Crystal	Symmetry	Theory	Remark	Imaginary refractive index (589 nm)
tin diselenide	#227	r2SCAN+D3(BJ)	doubtful	0.299